With PET-MAD-S 1.6 (machine-learned potential), we obtain for Ta2CuAl (space group Pmmm, #47) a heat of formation of -0.07 eV atom⁻¹.
Calculations on As substituting for P (next to 3 Ru and 6 Zr) in h-ZrRuP (space group P-62m) (16.7% As) with MS2 yield a near-Fermi-level density of states (DOS, window half-width ≈ 0.4 eV) of 0.497 states/eV per atom.
With r²SCAN, we obtain for PdSe2 (0 1 0) (space group Pa-3, #205) (6.3 Å film) a valence band maximum below the vacuum level of 5.12 eV.
With GGA-PBEsol, we obtain for WGe2 (space group I4/mmm, #139) a near-Fermi-level density of states (DOS, window half-width ≈ 0.4 eV) of 0.292 states/eV per atom.